{"formula": "AuGeTe4", "sg": "C2/m, #12", "case": "+2.4% biaxial strain in the (010) plane", "xc": "r²SCAN", "atomic volume [Å³/atom]": 27.7}
{"formula": "SrGa2Se2Te2", "sg": "Cccm", "xc": "vdW-DF3-opt1", "enthalpy of formation [eV/atom]": -0.91}
{"formula": "chalcopyrite AgGaS2", "sg": "I-42d, #122", "case": "-1.5% uniaxial strain along [001]", "experiment": "unstrained AgGaS2 (chalcopyrite, I-42d): band gap 2.75 eV", "xc": "HSE06", "theoretical bandgap energy [eV]": 2.26}
{"formula": "Mo3WO12", "sg": "P4", "xc": "HSE06", "mass density [g/cm^3]": 4.970, "average nearest-neighbor distance [Å]": 1.783, "lattice parameter a [Å]": 5.167, "unit-cell parameter c [Å]": 8.306, "average bond length from W to its 5 closest atoms [Å]": 1.851, "average bond length from Mo to its 5 closest atoms [Å]": 1.840}